Simulation summary

| compound | case | functional | remark | result |
|---|---|---|---|---|
| amorphous Si2N2O | reaction Si-N + HCl → Si-Cl + H-N of one molecule with one Si-N bond, at one 1.87 Å bond picked for a low product, with the attacked Si bonded to 1 O and 3 N, and the leaving N to 3 Si at angles of 89° and 153° to the bond | r2SCAN+rVV10 | a learned potential made the glass | ZPE correction to the energy of the unreacted molecule next to the bond (relative to the free gas and bare glass) 0.08 eV; ΔZPE‡ relative to the separated gas molecule and glass host 0.00 eV; reaction-energy zero-point correction ΔZPE (free gas and pristine glass as reference) 0.19 eV |
| Nb2O5 (amorphous) | reaction Nb-O + H2S → Nb-SH + H-O of one molecule with one Nb-O bond, one representative site, d(Nb–O) = 1.94 Å, ∠Nb–O–Nb = 166°, attacked Nb bound to 7 O, leaving O to 2 Nb | r2SCAN+rVV10 | a learned potential made the glass | ZPE correction to the energy of the unreacted molecule next to the bond (relative to the free gas and bare glass) 0.12 eV |